First-principles data

The reaction O-SiH2I* + H2O2 → O-SiHI(OH)* + H2O (oxidant's insertion; following O-H* + SiH2I2 → O-SiH2I* + HI; the grafted Si is bonded to one O of the surface) on (101)-oriented alpha-cristobalite SiO2 with a silanol number of 4.9 OH/nm2 (all single silanols) (slab area 1.63 nm² per cell) was studied in transition-state theory on r2SCAN+rVV10 (remark: not checked against measurements; a lower path may exist; other bonds change too), where its log10 of the rate constant (s⁻¹) for reaction from the adsorbed state at 300 °C equals 7.9 and its log10 of the rate constant (s⁻¹) for reaction from the adsorbed state at 400 °C equals 8.5.

Within RPBE on rescaled r2SCAN geometries, a He interstitial (He_i) in cobalt monosilicide (space group P213, No. 198) (other low-energy He position, 1 Co + 3 Si coordination, distance to nearest ideal Co site 1.51 Å) (remark: not checked against measurements) is found to have a ZPE-uncorrected site energy measured from the r2SCAN-preferred helium site (coordination of 2 Co and 1 Si) of 0.07 eV.

Within rev-vdW-DF2, Ru(CH2CHCHCH2)(PhEt) adsorbed on Ru(10-15) precovered with 1.2 PhEt per nm² (1.69 nm² cell, PhEt: ethylbenzene) (remark: this method missed its lab check on clean surfaces; an adsorbate's ring lies on the surface, and has nearly left its metal) is found to have an adsorption energy, with more negative values meaning stronger binding of -4.98 eV and a ΔE_ads relative to the clean surface (positive = weaker adsorption) of -0.46 eV.

The recoil ejection of TiCl2 from the surface of clean TiN(100) after replacing N with 3 Cl at 2.8 nm⁻² (outward-normal kick to the whole TiCl2 group incl. shared ligands, 3 Ti-N and 5 Cl-Ti bonds to the surface, Ti 2.69 Å below the highest atom, 0.71 nm² cell, 0 K) was studied in r²SCAN, where its mean length of its Ti-N bonds to the surface before the kick equals 1.99 Å, its mean length of its Cl-Ti bonds to the surface before the kick equals 2.60 Å, its group-internal mean Ti–Cl bond length, pre-kick equals 2.64 Å, its pre-recoil total Bader charge of the fragment equals 0.18 e, its net atomic charge from Bader analysis of the Ti atom about to be kicked equals 1.62 e and its mean Bader charge ⟨q_N⟩ of its bonding partners before the recoil equals -1.70 e.

the gas-phase ion-pair formation e⁻ + LaCl3(thf) → LaCl3⁻ + THF⁺ + e⁻ (thf: tetrahydrofuran) was studied in PBE0-D3(BJ)//ωB97X-D3(BJ) (remark: not checked against measurements), where its Eth (thermochemical, 0 K) equals 8.92 eV.

An O atom (neighbours Ga at 1.97 Å (which has 5 O), Ga at 2.02 Å (5 O), In at 2.29 Å (6 O), In at 2.31 Å (6 O)) in non-crystalline In–Ga–Zn oxide with [In]:[Ga]:[Zn] = 2:3:1 (quenched structure 2 without defects, reorganized into a lower-energy form, spectrum broadened by 1 eV, energy scale aligned using the measured ZnO peak) was studied in r2SCAN with half a core hole (remark: such values missed their lab check; a learned potential made the glass), where its onset energy of the oxygen K-edge NEXAFS spectrum at the 0.25 Mb level equals 532.34 eV, its centroid energy of the O K-edge absorption spectrum between 528 and 548 eV equals 538.61 eV, its energy of the 1st of 3 peaks in the oxygen K-edge X-ray absorption spectrum equals 534.4 eV, its O K-edge XAS peak position (peak 2 of 3) equals 538.6 eV and its energy of the 3rd of 3 absorption maxima at the oxygen K edge equals 542.4 eV.

The band of the antisymmetric Hf-O stretch of O bonded to three Hf and Mo (mixed with the Mo-O stretch of O bonded to three Hf and Mo; the highest in wavenumber of 3 such; one mode per cell) at the reacting site after the step O-MoF5* + H2O → O-MoF4(OH)* + HF (earlier: MoF6 binds at O-H and loses F as HF) on hydroxylated (-111) face of monoclinic-phase HfO2 with singly coordinated OH at 2.3 nm⁻² and bridging OH at 2.3 nm⁻² (supercell cross-section 1.3 nm²) was studied in GGA-PBEsol (remark: not checked against measurements; other bonds also changed, which the equation doesn't show; the product may have lower forms; less sure, as it couples to atoms that were held; rough, from few k-points), where its IR intensity per cell summed over both in-plane directions equals 170 km/mol.

Within r2SCAN+rVV10, centrosymmetric orthorhombic (Pbcn) Hf0.75Zr0.25O2 with Mg dopants on 6.25% of the metal sites and dopant-compensating vacancies on 3.12% of the O sites (relaxed lattice parameters and positions (zero stress), one Hf23Zr7Mg2O62 SQS, no configurational averaging) is found to have an average effective coordination number of Mg of 4.9, a mean Mg bond length of 2.030 Å, an average effective coordination number of Hf of 5.7, a mean Hf bond length of 2.074 Å, an average effective coordination number of Zr of 5.5 and a mean Zr bond length of 2.084 Å.

Pt on Si's site next to interstitial F in diamond cubic Si (space group Fd-3m) (net spin 0 μB at charge +1 and 1 μB at charge 0, in a metastable form at charge +1) was studied in r²SCAN, where its generalized coordinate change ΔQ, charge states +1/0 equals 1.49 amu^½ Å and its max. atomic displacement, +1/0 equals 0.09 Å.

Within PBEsol at r2SCAN's lattice, B on Al's site next to S on N's site in wurtzite AlN (space group P63mc) (charge -1, Cs symmetry, atom: the defect's B, with 3 N and 2 Al as neighbours) is found to have an Einstein wavenumber ν̃_E in the stiffest direction with the remaining atoms held fixed (supercell of 72 sites, one k-point) of 628 cm-1.

Y on Hf's site next to Y on Zr's site in HfZrO4 (space group Pc) (polar orthorhombic phase, Hf and Zr in alternate (001) planes, charge -1, spin 1/2, about C1 symmetry, nucleus: Y with 8 O at 2.15 to 2.98 Å, part of the defect, 2.38 Å from the atom with the most spin) was studied in HSE (remark: this charge is never the stable one; the isotropic part lacks core polarization), where its smallest-magnitude principal value of the ⁸⁹Y hyperfine tensor equals -0.11 MHz, its intermediate-magnitude principal value of the ⁸⁹Y hyperfine tensor equals 1.62 MHz and its largest-magnitude principal value of the ⁸⁹Y hyperfine tensor equals 1.72 MHz.

wurtzite CdSe (P63mc) with Br on 2.78% of the Se sites (4.9×10²⁰ cm⁻³) (periodic array of neutral dopants, at the undoped r2SCAN+rVV10 lattice, no spin-orbit coupling) was studied in TASK on r2SCAN geometries (remark: the same calculation in HSE06 missed its lab check), where its optical effective mass along the c axis (undoped host, rigid bands, same electron concentration) equals 0.311 m0 and its free-carrier optical mass for light polarized perpendicular to c (rigid-band host, equal electron concentration) equals 0.357 m0.

(La, Sc)-codoped ZrO2 in the antipolar Pbca structure (6.25% and 6.25% cation substitution, respectively, with compensating vacancies at 3.12% of O sites) (relaxed lattice parameters and positions (zero stress), one Zr28La2Sc2O62 SQS, no configurational averaging) was studied in r2SCAN+rVV10 (remark: not checked against measurements; a more distorted form of the stress-free polar phase is lower), where its energy relative to the polar orthorhombic Pca2_1 phase equals -7.8 meV per formula unit.

Within HSE, a Fe-for-Al substitution (Fe_Al) in Al7BN8 (space group Cm, No. 8) (ordered alloy, Wyckoff position 4b, coordinated by 4 N at an average distance of 1.90 Å) (remark: less sure for a partly filled d or f shell; a charge may not be stable; the carriers may be the host's own; the host's gap may be too narrow; this method missed its lab check) is found to have a (-1/-2) charge transition level above the VBM of 4.75 eV and a (-1/-2) charge transition level below the CBM of 0.30 eV.

Si–N bond cleavage by H3PO4 together with H3O⁺ in the silicon nitride cluster model Si(OH)3-NHSiH3 in aqueous solution (associative mechanism, 3 additional explicit waters, preformed etchant complex at 1 mol/L) was studied in LC-ωPBE-D3(BJ)/SMD//B3LYP-D4 (remark: this method missed its lab check; the change with temperature is unreliable; ωB97M-V's Si-N barriers are far below those from measured etch rates), where its per-bond log10 TST rate (rate in s⁻¹) for 1 M preassociated etchant at T = 80 °C equals 5.1 and its per-bond log10 TST rate (rate in s⁻¹) for 1 M preassociated etchant at T = 160 °C equals 4.4.

Within r²SCAN, an In atom (bonded to 5 O; to 6 O without the defect; 2.37 Å from the defect) at an O vacancy (charge 0; the missing O was bonded to 2 In and 2 Ga; nearest metals Ga at 1.7 Å, Ga at 1.8 Å, In at 2.0 Å, In at 2.4 Å and In at 3.5 Å) in amorphous In-Ga-Zn oxide (In:Ga:Zn = 3:2:1) (remark: not checked against measurements; a learned potential made the glass; includes a lasting rearrangement of the glass; with the core hole its sign may differ) is found to have an initial-state chemical shift of the In 1s binding energy from its mean in the defect-free film of 0.48 eV and an initial-state contribution to the In 1s binding energy shift, referenced to the same atom with no defect present of 0.41 eV.

Within r2SCAN+rVV10, polar o-HfO2 with 6.25% of the cations replaced by Sr and 3.12% of the O sites left vacant as compensation ((111) layer under equibiaxial strain of +2%, one Hf30Sr2O62 special quasi-random cell, domain-wall-free switching with interchange of spacer and polar sublayers) (remark: the polar phase is strongly distorted) is found to have a volume per cation site at the transition state of 34.25 Å3 and a calculated electronic band gap (at the transition state) of 4.5 eV.

Within r²SCAN, BAs (space group F-43m) (in tension along [221], other stresses relaxed) is found to have a true stress at 15% elongation of 29.0 GPa, a true stress at 17.5% elongation of 28.6 GPa and a true stress at 20% elongation of 24.1 GPa.

the gas-phase oxygen transfer NbHCp2 + N2O → NbH(O)Cp2 + N2 was studied in PBE0-D3(BJ)//ωB97X-D3(BJ) (remark: the same calculation in ωB97M-V missed its lab check on transition metals' reaction enthalpies), where its ΔHr(T = 298 K) equals -370.6 kJ mol⁻¹.

Within PBEsol ΔSCF on r2SCAN geometries, a vacancy on the Cd sublattice complexed with a H interstitial (V_Cd–H_i) in cubic cadmium telluride (charge -1, atom: Cd with 4 Te at 2.79 to 2.87 Å, 4.5 Å from the defect) (remark: such values missed their lab check, which had only other elements) is found to have a Cd 3d XPS chemical shift relative to the defect-free host of -0.36 eV.

Within r²SCAN, a La-for-Al substitution complexed with a Si-for-Al substitution (La_Al–Si_Al) in alpha-aluminium oxide (q = -1) is found to have a QTAIM charge of a single Al atom 2.9 Å away from the defect centre of 2.51 e, a QTAIM charge of a single O atom 2.9 Å away from the defect centre of -1.64 e, a QTAIM charge of a single O atom 3.2 Å away from the defect centre of -1.68 e, a QTAIM charge of a single O atom 3.3 Å away from the defect centre of -1.59 e, a QTAIM charge of a single Al atom 3.5 Å away from the defect centre of 2.50 e and a QTAIM charge of a single O atom 3.6 Å away from the defect centre of -1.68 e.

An O atom (bonded to 1 In and 3 Zn; 3.63 Å from the defect) at interstitial H (charge -1; as a hydroxyl; nearest metals Ga at 2.4 Å, Ga at 2.4 Å, In at 3.0 Å, In at 3.0 Å and Zn at 3.3 Å) in non-crystalline In–Ga–Zn oxide with [In]:[Ga]:[Zn] = 3:1:1 was studied in LAK on r2SCAN geometries (remark: such values missed their lab check; a learned potential made the glass; metals trap two of the electrons, and in HSE06 such forms are almost never as stable as charge +1; includes a lasting rearrangement of the glass), where its ¹⁷O QCC (C_Q) equals -1.53 MHz.

A Ga atom (with a share of the trapped electrons; neighbours O at 1.88, 1.95 and 1.95 Å; nearest metal In at 3.01 Å; 1.35 Å from the defect) at an O vacancy (charge 0; the missing O was bonded to 1 In and 2 Ga; nearest metals Ga at 1.3 Å, In at 1.9 Å, Ga at 2.0 Å, Zn at 3.3 Å and Ga at 3.4 Å) in non-crystalline In–Ga–Zn oxide with [In]:[Ga]:[Zn] = 1:4:1 was studied in r²SCAN (remark: a learned potential made the glass), where its ns(defect) − ns(no defect) within the same atom's sphere equals 0.12.

Within r²SCAN, an O atom (bonded to 2 Ga and 1 Zn at 1.81 to 2.03 Å) in a-Ga-Zn-O (cation ratio Ga:Zn = 5:1) (quenched, defect-free, sample ID 6) (remark: such values missed their lab check; a learned potential made the glass; the sign means little, as η is near 1) is found to have a ¹⁷O QCC (C_Q) of -5.01 MHz and an electric field gradient asymmetry parameter of 0.90.

C replacing Si at the coincidence-lattice interface between Si-terminated NiSi2(111) and Ta-terminated TaN(0001) in the WC structure (most stable site, solute coverage 1 atom per 0.88 nm², 7:12 coincidence cell, 10.9° rotation, TaN strained -1% and -1%) was studied in r²SCAN (remark: an idealized interface, with no sites tried inside the TaN), where its nearest Ni neighbour distance from the C solute equals 2.13 Å, its nearest Ta neighbour distance from the C solute equals 2.15 Å, its nearest Si neighbour distance from the C solute equals 2.19 Å, its Bader charge on the C solute atom equals -1.49 e and its Voronoi volume VV of solute C equals 11.6 Å3.

O at an interstitial site in amorphous In-Ga-Zn oxide (In:Ga:Zn = 2:1:3 at. ratio) (at a site where it rests at charge 0 as a peroxide ion, with O bonded to Zn at 1.95 Å, Zn at 2.13 Å, In at 2.24 Å, and O bonded to Zn at 2.02 Å, Ga at 2.16 Å, Zn at 2.47 Å) was studied in HSE06 (relaxed in HSE06) (remark: a learned potential made the glass; not checked against measurements, and a related check on crystals missed; one site in one model; a lower form of another sort isn't counted), where its effective electron–electron correlation energy U equals -1.39 eV.

the reaction NH3* → NH2* + H* on Rh(211) precovered with 5.6 Cl per nm² (1.07 nm² cell) was studied in optB88-vdW//rev-vdW-DF2 (remark: the same calculation in rev-vdW-DF2 missed its lab check on clean surfaces' barriers; the barrier may be too high, as the path starts above the reactants' lowest state; the layer rearranges into a higher form than its reference, and a lower one may exist), where its transition-state energy relative to the adsorbed reactant equals 1.75 eV, its activation barrier for the back reaction starting from separately adsorbed products equals 1.06 eV and its difference in gas-referenced transition-state energy between the covered and clean surfaces (covered − clean) equals 0.60 eV.

Within r2SCAN+rVV10, a Cl atom (in Cl4H3N2Si2; bonded to Si; one of 4 alike) of the adsorbed product of the step N-Si(SiCl3)Cl2* + N2H4 → N-Si(SiCl3)Cl(NHNH2)* + HCl (earlier: Si2Cl6 binds at N-H and loses Cl as HCl; SiCl3 = trichlorosilyl) on β-Si3N4(0001) with 6.0 NH2 and 6.0 NH per nm² (coverage 0.67 per nm²) (remark: the product may have lower forms) is found to have a Cl–Si bond length of 2.06 Å and a height h above the top non-H atom of the adsorbate-free slab of 5.0 Å.

GaSb (F-43m) with Si on 6.25% of the Sb sites (1.1×10²¹ cm⁻³) (periodic array of neutral dopants, at the undoped r2SCAN+rVV10 lattice, no spin-orbit coupling) was studied in r²SCAN (remark: not checked against measurements), where its L-valley offset from the conduction band edge in the undoped material equals 0.195 eV, its change from undoped to doped in the band-edge-referenced energy of the L conduction valley equals -0.020 eV, its undoped-host conduction valley offset from the CBM at 0.81 along Γ→X equals 0.559 eV and its change with doping in the height above the conduction band edge of the valley lying 0.81 of the way from Γ to X equals -0.030 eV.

Within r2SCAN+rVV10//rev-vdW-DF2, AlCl2(ads) → AlCl(ads) + Cl(ads) on Al/Cu-terminated θ-CuAl2(101) (remark: this method puts whole depositions too far uphill) is found to have a ΔrE for separately adsorbed species of -0.18 eV.

an isolated slab with 8 metal-atom layers built from bulk ferroelectric Pca21 ZrO2 in the (101) orientation (polar axis: c, surface substitution: one O by 2 F, substitutions per face: 3, cell area: 37 Å²) was studied in PBEsol on r2SCAN+rVV10 geometries (remark: not checked against measurements; includes the effect of the field from its faces' net charge; it may have no barrier to the lower form; only metastable), where its slab excess energy over the bulk crystal and isolated HF and H2O at 0 K, divided by the combined area of both faces equals -0.829 J m-2 and its energy above the monoclinic bulk (space group P21/c), with HF and H2O referenced to the free molecules at 0 K equals -187.5 meV per cation.

polar orthorhombic ZrO2 (space group Pca2_1) with 6.25% of the cations replaced by Zn and 6.25% by W (relaxed lattice parameters and positions (zero stress), one Zr28Zn2W2O64 SQS, no configurational averaging) was studied in r2SCAN+rVV10, where its Born effective charge Z* of Zn (average) equals 2.61 e, its Born effective charge Z* of Zr (average) equals 5.40 e, its Born effective charge Z* of W (average) equals 6.73 e and its Born effective charge Z* of O (average) equals -2.65 e.